We ran vdW-DF on PbHfN2 (space group P4/nmm) (on the lattice of PbTiN2) and found that its directionally averaged hole effective mass (harmonic mean) is 0.253 m₀. When Ge1 N8 Si4 Zr1 (space group I-4, #82) (+0.8% biaxial strain in the (001) plane) is calculated with GFN1-xTB (tight binding) (remark: doubtful), the directionally averaged hole effective mass (harmonic mean) is 6.940 m₀. We ran r2SCAN on Al6 Ga1 In1 N8 (space group Pm, #6) and found that its directionally averaged hole effective mass (harmonic mean) is 0.948 m₀. We ran PBEsol+SOC on a sheet of SnSSe (+6% biaxial strain in its plane) and found that its directionally averaged hole effective mass (harmonic mean) is 1.929 m₀. When tetragonal HfO2 (-1.5% biaxial strain in the (001) plane) is calculated with SCAN (remark: doubtful), the directionally averaged hole effective mass (harmonic mean) is 1.221 m₀. When SnSiO3 (space group P2/c) is calculated with r2SCAN, the directionally averaged hole effective mass (harmonic mean) is 1.254 m₀. When CdZn3STe3 (space group Pmm2) is calculated with PBEsol (remark: doubtful), the directionally averaged hole effective mass (harmonic mean) is 0.476 m₀. When Li2 Nb1 O6 Ta1 (space group R-3, #148) is calculated with r2SCAN (remark: doubtful), the directionally averaged hole effective mass (harmonic mean) is 1.700 m₀. When O6 Sn1 Ti1 Zn2 (space group R3, #146) (+1.5% uniaxial strain along [0001], other dimensions held) is calculated with PBEsol (remark: doubtful), the directionally averaged hole effective mass (harmonic mean) is 2.545 m₀. When Ag3 Se2 Tl1 (space group C2/m, #12) (-2.4% biaxial strain in the (001) plane, other dimensions held) is calculated with PBE (remark: doubtful), the directionally averaged hole effective mass (harmonic mean) is 0.287 m₀. We ran PBEsol on Ge1 Mg1 O3 (space group Cm, #8) (-0.5% uniaxial strain along [100]) (remark: doubtful) and found that its directionally averaged hole effective mass (harmonic mean) is 3.974 m₀. When Bi1 Ga1 In2 Se6 (space group R3, #146) is calculated with PBE, the directionally averaged hole effective mass (harmonic mean) is 0.578 m₀.